DFT results

When HI adsorbed on Mo(110) precovered with 10.7 O per nm² (1.12 nm² cell) is calculated with optB88-vdW//rev-vdW-DF2 (remark: the same calculation in rev-vdW-DF2 missed its lab check on clean surfaces; an adsorbed state may be short-lived; the layer has a lower arrangement that the search missed), the adsorption energy penalty vs. the clean surface (positive = weaker binding) is 0.03 eV.
We ran rev-vdW-DF2 on atomic H on P-precovered Ir(111) (5.0 P/nm²) (1.61 nm² cell) (remark: this method missed its lab check on clean surfaces; the clean surface's cell may differ in width) and found that its adsorption energy penalty vs. the clean surface (positive = weaker binding) is 0.10 eV.
When H2O on Ru(0001) with preadsorbed ethylbenzene (1.3 molecules/nm²) (1.59 nm² cell, PhEt: ethylbenzene) is calculated with rev-vdW-DF2 (remark: this method missed its lab check on clean surfaces; the clean surface's cell may differ in width), the adsorption energy penalty vs. the clean surface (positive = weaker binding) is 0.07 eV.
When NiCp adsorbed on Al/Ni-terminated NiAl(110) precovered with 3.7 I per nm² (1.64 nm² cell) is calculated with r2SCAN+rVV10//rev-vdW-DF2 (remark: the same calculation in rev-vdW-DF2 missed its lab check on clean surfaces; the clean surface's cell may differ in width), the adsorption energy penalty vs. the clean surface (positive = weaker binding) is -0.11 eV.
We ran optB88-vdW//rev-vdW-DF2 on atomic O adsorbed on Rh(111) precovered with 1.9 (Cp) per nm² (1.57 nm² cell) (remark: the same calculation in rev-vdW-DF2 missed its lab check on clean surfaces; the clean surface's cell may differ in width) and found that its adsorption energy penalty vs. the clean surface (positive = weaker binding) is -0.03 eV.
When SiH3SiH2 coadsorbed with a pre-existing Cp adlayer (1.9 per nm²) on Ni/Si-terminated NiSi(111) (1.54 nm² cell) is calculated with rev-vdW-DF2 (remark: this method missed its lab check on clean surfaces; the clean surface's cell may differ in width), the adsorption energy penalty vs. the clean surface (positive = weaker binding) is -0.07 eV.